Calculated properties

| Compound | Symmetry | System | Method | Remark | Result |
|---|---|---|---|---|---|
| low-density a-InGaZnO₄ model with ρ = 5.24 g·cm⁻³ | - | O atom (bonded to 3 In; 3.80 Å from the defect) at interstitial H (charge -1; as a hydroxyl; nearest metals Zn at 2.4 Å, Ga at 2.6 Å, In at 2.6 Å, In at 2.7 Å and Ga at 2.9 Å) | r²SCAN | not checked against measurements; a learned potential made the glass; metals trap two of the electrons, and in HSE06 such forms are almost never as stable as charge +1; without the cell's charged background, about 0.2 eV higher per unit of positive charge; with the core hole its sign may differ | initial-state ΔBE(O 1s) vs. the O mean in the defect-free film -0.65 eV; defect-induced initial-state shift in the O 1s binding energy of the same atom -0.08 eV |
| CHC(CF)O adsorbed on Cu(111) | - | - | r2SCAN+rVV10//rev-vdW-DF2 | the same calculation in rev-vdW-DF2 missed its lab check | reaction energy of formation from gaseous CH₄, H₂O, HF and H₂ 7.05 eV |
| α-cristobalite SiO2(101) with 4.9 single silanols per nm² | - | band of the O-H stretch of weakly hydrogen-bonded OH bonded to Si (one mode per cell) at the reacting site before the step O-H* + Ru(EtCp)(dmpd) → O-Ru(EtCp)* + Hdmpd (dmpd = 2,4-dimethylpentadienyl), 1.6 nm² cell | r2SCAN+rVV10 | not checked against measurements | out-of-plane IR intensity per cell 18 km/mol |
| gas-phase ligand exchange between NbCl₅ and SiH(CH₃)₃ to form NbHCl₄ and SiCl(CH₃)₃ | - | - | r2SCAN-D4//ωB97X-D3(BJ) | not checked against measurements | 298 K reaction enthalpy -2.5 kJ mol⁻¹ |
| silicon | - | boron-indium pair (BSi–InSi), charge -1, spin 1/2, about C3v symmetry, nucleus: Si with 1 B at 2.04 Å and 3 Si at 2.39 Å, 2.04 Å from the atom with the most spin, mean of 3 alike | DD-PBE0 on HSE06 geometries | the isotropic part lacks core polarization | Si-29 contact hyperfine constant 13.1 MHz; anisotropic part b of the silicon-29 hyperfine interaction (where A∥ = a + 2b) -1.16 MHz |
| Al3Li | Pm-3m | Al on Li's site paired with one Li vacancy | r²SCAN | this method missed its lab check on diffusion in compounds | diffusion barrier 1.32 eV; activation energy for diffusion (formation + migration), stoichiometric crystal at 300 °C 2.21 eV; E_m relative to the lowest metastable minimum on the path 0.91 eV |
| reaction Hf(HN(CH3)2)N* → HfN* + HN(CH3)2* on Hf/N-terminated HfN(100) | - | - | r2SCAN+rVV10//rev-vdW-DF2 | the same calculation in rev-vdW-DF2 missed its lab check; the program warned about an electronic state | E_a from the adsorbed reactant 0.78 eV |
| (2×1)-reconstructed Si₀.₅Ge₀.₅(100) surface with each dimer atom capped by a single hydrogen atom | - | reaction Si-H* + AlMe3 → Si-AlMe2* + CH4 (ligand exchange on a hydrogen-ended surface), surface cell area 1.22 nm² | ωB97M-V//r2SCAN+rVV10 | not checked against measurements; one random arrangement of the alloy | E_ads of the unreacted molecule (negative = bound) -0.57 eV; reaction energy from separated reactants to separated products -0.63 eV; energy change from separated reactants to products still adsorbed on the surface -0.87 eV; energy cost of desorbing the gaseous product from the surface 0.25 eV |
| amorphous HfO₂ with 6.7 OH per 100 Å² of surface | - | tetrakis(dimethylamido)hafnium adsorbed on a full inhibitor layer of methanethiol (bound by MeSH + OH* → CH3S* + H2O; 3.3 per nm²), less one molecule per cell,, 1.19 nm² surface unit cell | r2SCAN+rVV10 | not checked against measurements; one patch of a glass that a learned potential made | E_ads of the molecule (negative = bound) -1.25 eV |
| the product complex of the gas-phase ligand exchange Ga(C2H5)3 + AlCl3 → Ga(C2H5)2Cl + Al(C2H5)Cl2 | - | singlet | r2SCAN-D4//ωB97X-D3(BJ) | not checked against measurements | enthalpy minus the summed enthalpies of the isolated reactants, all at 298 K -148.2 kJ mol⁻¹ |
| [NbO(O₂)(OH)₂(H₂O)₂]⁻ in aqueous solution | - | distorted pentagonal bipyramidal, singlet, ligand bound by 2 O; ligand, in any protonation state: peroxide | B3LYP-D4/C-PCM with no outer waters | - | oxygen–hydrogen bond length for the most positive hydrogen 0.972 Å; zero-point energy correction 215.0 kJ mol⁻¹; co-ordination number of the niobium centre 7 |
| the gas-phase dissociative electron attachment e⁻ + ReOCl → ReO⁻ + Cl | - | - | ωB97M-V//ωB97X-D3(BJ) | not checked against measurements | thermochemical threshold E_th(0 K) 3.12 eV |
| HfO₂ in the polar orthorhombic Pca2_1 structure with Y replacing 6.25% and Ce replacing 3.12% of the cations, charge-balanced by vacancies on 1.56% of the O sites | - | zero pressure, single Hf₂₉Y₂CeO₆₃ SQS realization, uniform (no nucleation or domain walls) switching via Pbcm with through-plane O displacement past the cations | r2SCAN+rVV10 | not checked against measurements | switching barrier E_b 161.0 meV per formula unit; energy of the polarization-reversed state with respect to the starting state, for a fixed dopant arrangement 15.1 meV per formula unit; P_s = ΔP/2 along the c axis 68.6 μC cm⁻² |
| β-phase Si₃N₄ (0001) surface with areal densities of 6.0 NH₂/nm² and 6.0 NH/nm² | - | band of the symmetric N-H stretch of weakly hydrogen-bonded NH2 bonded to Si (2 modes per cell) at the reacting site before the step N-H* + SiMe3Cl → N-SiMe2Cl* + CH4, 1.5 nm² supercell | rev-vdW-DF2 | - | average bond length for the stretching mode 1.021 Å |
| amorphous In2O3 | - | O atom (bonded to 3 In; 3.43 Å from the defect) at an O vacancy holding two H (charge +2; as one H on metal and a hydroxyl; the missing O was bonded to 4 In; nearest metals In at 1.9 Å, In at 2.2 Å, In at 2.3 Å, In at 2.5 Å and In at 3.7 Å) | LAK on r2SCAN geometries | such values missed their lab check; a learned potential made the glass | electric quadrupole coupling constant C_Q of the O-17 nucleus 4.56 MHz |
| the reaction BH2F* → BH2* + F* on W(110) | - | - | r2SCAN+rVV10//rev-vdW-DF2 | the same calculation in rev-vdW-DF2 missed its lab check | E_a from the adsorbed reactant 0.50 eV; transition-state energy relative to the gas-phase reactant -2.03 eV |
| amorphous In-Ga-Zn oxide (In:Ga:Zn = 1:1:4) | - | Zn atom (bonded to 4 O; 3.36 Å from the defect) at an O vacancy (charge +2; the missing O was bonded to 1 In, 1 Ga and 1 Zn; nearest metals In at 2.2 Å, Zn at 2.3 Å, Ga at 2.8 Å, Zn at 3.1 Å and Zn at 3.4 Å) | HSE06 on r2SCAN geometries | such values missed their lab check; a learned potential made the glass | zinc-67 quadrupolar coupling C_Q -14.7 MHz |
| wurtzite GaN with Y on 8.33% of the cation sites | - | (0001) film at +1% biaxial strain, one quasi-random Ga44Y4N48 cell, uniform polarization reversal through the layered hexagonal structure | PBEsol | the same calculation in r2SCAN+rVV10 missed its lab check; real films switch at far lower fields | intrinsic E_c from the steepest slope of the path (forward) 35.7 MV/cm; intrinsic E_c from the steepest slope of the path (backward) 35.7 MV/cm |
| rutile titanium dioxide | No. 136 | substitutional aluminum impurity at the titanium site (AlTi), charge 0, spin 1/2, about C1 symmetry, nucleus: O with 3 Ti at 1.95 to 1.96 Å, 2.73 Å from the atom with the most spin, mean of 2 alike | HSE06 | - | ¹⁷O isotropic hyperfine coupling constant -3.14 MHz; ¹⁷O anisotropic HFCC A_aniso (A∥ = A_iso + 2A_aniso) -3.48 MHz; ¹⁷O quadrupole coupling constant 1.79 MHz; quadrupole asymmetry parameter 0.70; atomic spin population (Voronoi partitioning) 0.018 electrons; spin-up minus spin-down s occupation in the atom's PAW sphere 0.001 electrons |
| AlH₂⁻ + AsH₃ channel of dissociative attachment to AlH₂(AsH₃) in the gas phase | - | - | CCSD(T)//ωB97X-D3(BJ) | not checked against measurements | thermochemical threshold E_th(0 K) -0.69 eV |
| second intermediate in the aqueous cleavage of the Si-O bond of SiF3-OSi(OH)3 (a cluster model of SiO2) by water | - | 3 further explicit waters, in pure water, associative path; at this point: adduct | ωB97M-V/SMD//B3LYP-D4 | - | bond order (Wiberg) of the Si–O linkage to the departing fragment 0.67; IAO net charge q(Si) of the central atom 2.02 e; IAO charge q(O) of the leaving atom -1.03 e |
| Al(N(CH3)2) adsorbed on Al-terminated γ-TiAl(110) | - | - | r2SCAN+rVV10//rev-vdW-DF2 | the same calculation in rev-vdW-DF2 missed its lab check; the slab's lower magnetic state isn't used | reaction energy to form it from solid aluminum and gaseous CH₄, NH₃ and H₂ 0.91 eV |
| Si dangling bond (backed by three N) with added Br near the interface of SiO2 on Si3N4 | - | within non-crystalline Si₃N₄, 2.0 Å from interface no. 1 | r²SCAN | one site in one model; the site was built around H, so may be tight; a lower structure may be missing; not checked against measurements | dissociation energy for release of a free Br atom, defect charge q = 0 in both initial and final states 3.76 eV; energy gain on capture of a free Br atom (positive if bound), Fermi level at the a-Si₃N₄ valence band maximum 3.35 eV; binding energy of Br relative to a free Br atom (positive if bound), Fermi level at midgap of amorphous Si₃N₄ 3.76 eV; dissociation energy for release of a free Br atom, E_F = E_CBM of a-Si₃N₄ 2.42 eV |
| fluorinated rutile SnO2(110), with 4.7 terminal F and 4.7 bridging F per nm², after replacing 3.1 O per nm² by 2 F each | - | removal of one surface atom as SnF4(g), 1.29 nm² cell | rev-vdW-DF2//r2SCAN+rVV10 | not checked against measurements; a rebuilt layer, which a real surface needn't reach; an upper bound; sensitive to the slab's thickness | removal energy at the easiest site found, with any ligands taken from the surface 0.68 eV |
| m-phase HfO₂ (P21/c) containing silicon at 3.12% and titanium at 3.12% of all cations | - | fully relaxed, single Hf₃₀SiTiO₆₄ SQS | r2SCAN+rVV10 | - | mean Born charge of silicon 4.33 e; mean Born charge of hafnium 5.13 e; mean Born charge of titanium 5.06 e; mean Born charge of oxygen -2.55 e |
| CoSi2 | Fm-3m | free-standing 0.61 nm thick (111) film, 6 atomic layers, both faces Si-terminated and cut 0.77 Å above the next Co layer, 300 K, current along [1-21] | PBEsol on rescaled r2SCAN geometries | not checked against measurements | Sharvin conductance per unit width 8.16 G₀/nm; ballistic conductance per unit cross-sectional area 1.03 ×10¹⁵ S/m²; ballistic conductance per area normalized to the bulk value 1.26; (σ/τ)/(σ/τ)_bulk at equal constant τ 1.06 |
| IrH(PF₃)₂* → Ir(PF₃)₂* + H* on Ir(111) | - | - | rev-vdW-DF2 | - | d_TS(Ir-H), breaking bond 2.32 Å; abs(ν_imag) at the TS, rigid slab 145 1/cm; q_ads(TS), net Bader charge -0.04 e; E_ZPE(TS) − E_ZPE(IS) -0.03 eV |
| the gas-phase reaction MoOCl3 → MoCl3 + O | - | - | r2SCAN-D4//PBE0-D3(BJ) | not checked against measurements | ΔH_298K of reaction 613.4 kJ mol⁻¹ |
| single O vacancy in the near-interface region of an amorphous Al₂O₃/(2̄01)-oriented β-Ga₂O₃ structure | - | 3.1 Å into the β-Ga2O3 from interface 2, at a site bonded to 3 Ga, Fermi level at the VBM of β-Ga2O3, against O2 molecules | r²SCAN | one site in one model; not checked against measurements | defect formation energy E_f for q = +2 0.13 eV; defect formation energy E_f for q = +1 2.69 eV; defect formation energy E_f for q = 0 4.90 eV |
| polar orthorhombic (Pca21) Hf0.5Zr0.5O2 with La on 3.12% of the cation sites and Ta on 3.12% of the cation sites | - | stress-free, one quasi-random Hf15Zr15LaTaO64 cell, uniform polarization reversal with the polar and spacer layers swapping roles | PBEsol | the same calculation in r2SCAN+rVV10 missed its lab check; another path to the same state is lower; real films switch at far lower fields | intrinsic E_c from the steepest slope of the path (forward) 13.5 MV/cm; intrinsic E_c from the steepest slope of the path (backward) 14.2 MV/cm |
| reaction of the Ta₂O₅ model cluster TaO(OH)₂-OTaO(OH)₂ with two molecules of HF in water that breaks the Ta–O bond | - | extra explicit H2O: 3, etchant: 1 mol/L, preassociated, pathway: metal binds incoming ligand first | r2SCAN-D4/SMD//B3LYP-D4 | this method missed its lab check; in ωB97M-V/SMD it lies below a neighboring minimum, so is no barrier from that side; includes the metal's uptake of water; the metal may hold too few waters; forms with a further bridge, which can be much lower, were left out | Gibbs free energy change at 25 °C from the separated reactants to the third transition state (2 H transfers) -103.5 kJ mol⁻¹; Gibbs energy ΔG of transition state 6 (tantalum–oxygen bond cleavage) at 25 °C referenced to the reactants at infinite separation -108.4 kJ mol⁻¹ |
| Mn atom at the coherent Rh/Ru interface with Rh(111) ∥ Ru(0001) | - | 1 solute per 0.75 nm², 1:1 surface unit cell match, twist angle 0°, Ru strain -0.6% and -0.6% | RPBE | the same calculation in r2SCAN missed its lab check; an idealized interface, with no sites tried inside the Ru; the conductor would break within itself first | ΔW_sep per solute atom (Rice-Wang), solute on the Ru fracture surface, negative for embrittlement 0.82 eV |